Computed values

ZnBiBa$_{2}$O$_{6}$ [Fm$\bar{3}$m] by DFT (r2SCAN) -> mean Bader charge (Ba) 1.60 e, mean Bader charge (Bi) 2.53 e, mean Bader charge (Zn) 1.48 e, mean Bader charge (O) -1.20 e
CaKAt$_{3}$ [Cmcm] by r²SCAN+rVV10 -> mean Bader charge (K) 0.83 e, mean Bader charge (Ca) 1.50 e, mean Bader charge (At) -0.77 e
Hg$_{2}$MgTe$_{3}$ [Cc] by r²SCAN+rVV10 -> mean Bader charge (Mg) 1.60 e, mean Bader charge (Hg) 0.19 e, mean Bader charge (Te) -0.66 e
W2NiP3 [C2/m] by DFT (r2SCAN) -> mean Bader charge (W) 1.02 e, mean Bader charge (Ni) 0.18 e, mean Bader charge (P) -0.74 e
MgB$_{2}$O$_{4}$ [C2/c] by DFT (r2SCAN) -> mean Bader charge (Mg) 1.77 e, mean Bader charge (B) 2.43 e, mean Bader charge (O) -1.66 e
Zn$_{5}$Au$_{6}$Hf [P2/m] by DFT (r2SCAN) -> mean Bader charge (Hf) 1.86 e, mean Bader charge (Au) -0.79 e, mean Bader charge (Zn) 0.57 e
hexagonal WC [P$\bar{6}$m2] by DFT (r2SCAN) -> mean Bader charge (W) 1.48 e, mean Bader charge (C) -1.48 e
Ba6AgAu5 [Immm] by DFT (r2SCAN) -> mean Bader charge (Ba) 1.22 e, mean Bader charge (Ag) -0.97 e, mean Bader charge (Au) -1.27 e
MnScC$_{2}$ [P6$_{3}$/mmc] by DFT (r2SCAN) -> mean Bader charge (Sc) 1.70 e, mean Bader charge (Mn) 0.92 e, mean Bader charge (C) -1.31 e
Au$_{6}$Ti$_{2}$Hf [C2/m] by DFT (r2SCAN) -> mean Bader charge (Hf) 1.90 e, mean Bader charge (Ti) 1.53 e, mean Bader charge (Au) -0.83 e
SnLaBa [I4/mmm] by DFT (r2SCAN) -> mean Bader charge (Ba) 1.18 e, mean Bader charge (La) 0.82 e, mean Bader charge (Sn) -2.00 e
Mg4In5Sn [P4/mmm] by DFT (r2SCAN) -> mean Bader charge (Mg) 1.40 e, mean Bader charge (In) -1.11 e, mean Bader charge (Sn) -0.06 e
In$_{4}$AgSbSe$_{8}$ [R3m] by r²SCAN+rVV10 -> mean Bader charge (Ag) 0.36 e, mean Bader charge (In) 1.23 e, mean Bader charge (Sb) 1.07 e, mean Bader charge (Se) -0.80 e
Sn$_{4}$InCa [Cmmm] by DFT (r2SCAN) -> mean Bader charge (Ca) 1.36 e, mean Bader charge (In) -0.07 e, mean Bader charge (Sn) -0.32 e
CH$_{3}$Br [Cmc2$_{1}$] by r²SCAN+rVV10 -> mean Bader charge (C) -0.08 e, mean Bader charge (H) 0.09 e, mean Bader charge (Br) -0.18 e
Rb$_{5}$AtCl$_{4}$ [C2/m] by r²SCAN+rVV10 -> mean Bader charge (Rb) 0.84 e, mean Bader charge (At) -0.77 e, mean Bader charge (Cl) -0.86 e